fully strained Si$_{0.5}$Ge$_{0.5}$ epilayer on (001)-oriented silicon, Ge atom (bonded to 1 Si at 2.43 Å and 2 Ge at 2.46 to 2.61 Å; 2.0 Å from the defect's centre; 4.9 Å into the Si0.5Ge0.5 from the interface) at a Si vacancy (charge -1; spin moment 1 μB; 3.5 Å into the Si0.5Ge0.5 from the interface) in a stack / PBEsol ΔSCF on HSE06 geometries (remark: atoms' shifts narrowly missed their lab check; one small model of the interface; includes a move of the unpaired electrons, which photoemission may not show) / final-state (screening) part of the Ge 2p shift (relative to the same atom without the defect) -0.28 eV